Calculations on neutral Se_Pt (site 2 of 3) in ordered PtSe1.6Te0.4 (space group P-3m1, #164) (45-atom cell, from the pure elements) with rVV10 yield a formation energy of 1.40 eV.
With r2SCAN, we obtain for Hf3Sc3Ru4Ni2 (space group I4/mmm, #139) a bulk modulus of 166 GPa.
With r2SCAN, we obtain for the (110) ordered Ba0.25Sr0.75S surface (space group P4/mmm, #123) (15.2 Å film) an electron affinity of 1.82 eV.
Calculations on In2AsBi (space group P-4m2, #115) with r2SCAN yield a theoretical gap between filled and empty levels of 0.000 eV.
Calculations on the (11-20) CoNi3Cu3 surface (space group R3m, #160) (3.7 Å film) with r2SCAN yield a surface energy of 2.18 J/m².
Calculations on a neutral V vacancy in V2Rh9Al (space group P4/mmm) (48-atom cell, from the pure elements) with r2SCAN+D3(BJ)-ATM (remark: doubtful) yield a formation energy of 3.79 eV.
Calculations on Ti2PSb (space group P63/mmc) with r2SCAN yield a lattice constant a of 3.641 Å and a lattice constant c of 12.56 Å.
With HSE06, we obtain for the (110) ordered Hf1.5Zr0.5Co surface (space group Pmc2_1, #26) (7.6 Å film) (remark: doubtful: it includes the strain energy of another functional's geometry) a surface energy of 2.25 J/m².
Calculations on Mg3Y3PtPd2 (space group P-62m, #189) with LDA (remark: doubtful: it includes the strain energy of another functional's geometry) yield a formation energy of -0.76 eV per atom.
With PBEsol, we obtain for the (100) Na2SrCoO4 surface (space group I-4, #82) (11.4 Å film) a surface energy of 0.75 J/m².
Calculations on YIrBi (space group P-62m, #189) with MS0 (remark: doubtful: it includes the strain energy of another functional's geometry) yield a formation energy of -0.67 eV per atom.
With HSE06, we obtain for the (010) surface of YScGe2 (space group Pmc21) (5.6 Å film) (remark: doubtful: it includes the strain energy of another functional's geometry) a surface energy of 1.49 J/m².
Calculations on neutral V_Cu (6-fold site) in Cu4GaP10 (space group R3m, #160) (30-atom cell, from the pure elements) with SevenNet-l3i5 (machine-learned potential) yield a formation energy of 0.74 eV.
Calculations on Sb_Al in purple plague (gold dialuminide) (1 in 16) with MS-B86bl yield a density of states within about 0.4 eV of the Fermi level of 0.265 states/eV per atom.
With LDA, we obtain for Pb_Ag in NaAgIn2Te4 (space group I-4, #82) (1 in 4) (remark: doubtful: it includes the strain energy of another functional's geometry) a substitution energy of 0.75 eV.
Calculations on cobaltite (cobalt arsenide sulfide) with r2SCAN+rVV10 yield a formation energy of -0.56 eV per atom.